Computed values

N_O in amorphous In-Ga-Zn-O (In:Ga:Zn = 2:1:2), at an O site originally bonded to Ga at 1.82 Å, In at 2.17 Å, In at 2.27 Å, In at 2.31 Å by HISS (remark: a learned potential made the glass; not checked against measurements, and a related check on crystals missed; a single hole may be bound too weakly; one site in one model) -> transition level ε(+1/0) measured down from the CBM 1.43 eV, transition level ε(0/-1) measured down from the CBM 1.68 eV, transition level ε(+1/0) measured from the VBM 1.80 eV, transition level ε(0/-1) measured from the VBM 1.55 eV
amorphous indium gallium oxide (1:5 In:Ga) with one O replaced by F, at an O site originally bonded to Ga at 1.87 Å, Ga at 1.94 Å, In at 2.16 Å by HSE06 (relaxed in HSE06) (remark: a learned potential made the glass; not checked against measurements; one site in one model) -> transition level ε(+1/-1) measured down from the CBM 0.16 eV